DFT results

At the r2SCAN+rVV10 level, an adsorbed tungsten cluster of 5 atoms on the clean Ti-terminated TiN(111) surface (putative global minimum, unreacted with the surface) (remark: this method missed its lab check; the program warned about an electronic state; the slab's magnetism may be an artefact) shows an energy released per atom when isolated adatoms aggregate into the cluster (positive if exothermic) of 1.28 eV, a detachment energy of one atom to an isolated adatom of 1.26 eV, a formation energy per atom with respect to bulk metal of 1.67 eV, an E<sub>b</sub>/n relative to isolated gas-phase atoms (positive = bound) of 6.69 eV and a fragmentation energy into adsorbed clusters of 3 and 2 atoms of 1.58 eV.
According to rev-vdW-DF2, 4 Sn atoms clustered on an α-cristobalite SiO<sub>2</sub>(101) surface having 4.9 single surface hydroxyls (one OH per Si) per nm² (putative global minimum, unreacted with the surface) (remark: the same calculation in r2SCAN+rVV10 missed its lab check) has an energy released per atom when isolated adatoms aggregate into the cluster (positive if exothermic) of 1.77 eV and a fragmentation energy into adsorbed clusters of 2 and 2 atoms of 3.58 eV.
According to r2SCAN+rVV10, 3-atom palladium cluster on the (100) surface of copper (putative global minimum, unreacted with the surface) (remark: this method missed its lab check) has an energy released per atom when isolated adatoms aggregate into the cluster (positive if exothermic) of 0.20 eV, a detachment energy of one atom to an isolated adatom of 0.34 eV and an E<sub>b</sub>/n relative to isolated gas-phase atoms (positive = bound) of 4.18 eV.
At the r2SCAN+rVV10 level, a supported Cu_6 cluster on 1L PtSe<sub>2</sub> (1T polytype) (putative global minimum, unreacted with the surface) (remark: this method missed its lab check) shows an energy released per atom when isolated adatoms aggregate into the cluster (positive if exothermic) of 0.64 eV, a detachment energy of one atom to an isolated adatom of 1.18 eV, a formation energy per atom with respect to bulk metal of 1.36 eV, an E<sub>b</sub>/n relative to isolated gas-phase atoms (positive = bound) of 2.77 eV and a fragmentation energy into adsorbed clusters of 4 and 2 atoms of 1.91 eV.
At the HSE06+D3(BJ)//r2SCAN+rVV10 level, Ti cluster with 6 atoms on a free-standing MoS<sub>2</sub> single layer containing V_S at one in 16 top S sites (putative global minimum, unreacted with the surface) (remark: the same calculation in r2SCAN+rVV10 missed its lab check; each separated part has a vacancy of its own; rests on an intact structure that is metastable against reacting with the surface; the flat form isn't level) shows an energy released per atom when isolated adatoms aggregate into the cluster (positive if exothermic) of -1.65 eV and a fragmentation energy into adsorbed clusters of 4 and 2 atoms of -1.40 eV.
According to RPBE, 3-atom iron cluster on the (0001) surface of ruthenium (putative global minimum, unreacted with the surface) (remark: the same calculation in r2SCAN+rVV10 missed its lab check; its magnetic state differs between methods) has an energy released per atom when isolated adatoms aggregate into the cluster (positive if exothermic) of 0.10 eV, a detachment energy of one atom to an isolated adatom of 0.23 eV, a formation energy per atom with respect to bulk metal of 0.43 eV and an E<sub>b</sub>/n relative to isolated gas-phase atoms (positive = bound) of 3.84 eV.
At the r2SCAN+rVV10 level, a 2-atom Co cluster on Si(100)-(2×1), with one H on each dimer atom (lowest form found, including any reaction with the surface) (remark: this method missed its lab check; an atom lies within the surface; it reacts with the surface, and a lower structure may well be missing) shows an energy released per atom when isolated adatoms aggregate into the cluster (positive if exothermic) of 0.04 eV and an E<sub>b</sub>/n relative to isolated gas-phase atoms (positive = bound) of 3.53 eV.
According to HSE06+D3(BJ)//r2SCAN+rVV10, Ru_2 cluster on 1L-WSe<sub>2</sub> (putative global minimum, unreacted with the surface) (remark: the same calculation in r2SCAN+rVV10 missed its lab check; rests on an intact structure that is metastable against reacting with the surface; the flat form isn't level) has an energy released per atom when isolated adatoms aggregate into the cluster (positive if exothermic) of 0.21 eV, a detachment energy of one atom to an isolated adatom of 0.43 eV and an E<sub>b</sub>/n relative to isolated gas-phase atoms (positive = bound) of 2.37 eV.
According to rev-vdW-DF2, a cluster of 2 Rh atoms on adsorbate-free Ge(100) in the p(2×2) buckled-dimer reconstruction (minimum-energy geometry found, adsorbate–surface reaction allowed) (remark: the same calculation in r2SCAN+rVV10 missed its lab check; an atom lies within the surface; may include a change of the surface itself; it reacts with the surface, and a lower structure may well be missing) has an energy released per atom when isolated adatoms aggregate into the cluster (positive if exothermic) of 0.77 eV.
At the DFT-PBEsol level, Mn_2 on clean GaN(10-10) (putative global minimum, unreacted with the surface) (remark: the same calculation in r2SCAN+rVV10 missed its lab check; a cluster changed between flat and heaped in this method) shows an energy released per atom when isolated adatoms aggregate into the cluster (positive if exothermic) of 0.28 eV, a detachment energy of one atom to an isolated adatom of 0.57 eV and an E<sub>b</sub>/n relative to isolated gas-phase atoms (positive = bound) of 2.80 eV.
According to r2SCAN+rVV10, a 3-atom Cu cluster on bare β-Si3N4(0001) (lowest form found, unreacted with the surface) (remark: this method missed its lab check; the surface is metastable, as it has a lower form) has an energy released per atom when isolated adatoms aggregate into the cluster (positive if exothermic) of 0.09 eV, a detachment energy of one atom to an isolated adatom of 0.19 eV, a formation energy per atom with respect to bulk metal of 0.37 eV and an E<sub>b</sub>/n relative to isolated gas-phase atoms (positive = bound) of 3.77 eV.
According to DFT-PBEsol, In_2/hydroxylated α-Al<sub>2</sub>O<sub>3</sub>(0001) with 15.3 μ-OH per nm² (putative global minimum, unreacted with the surface) (remark: the same calculation in r2SCAN+rVV10 missed its lab check) has an energy released per atom when isolated adatoms aggregate into the cluster (positive if exothermic) of 0.35 eV, a detachment energy of one atom to an isolated adatom of 0.70 eV and an E<sub>b</sub>/n relative to isolated gas-phase atoms (positive = bound) of 1.22 eV.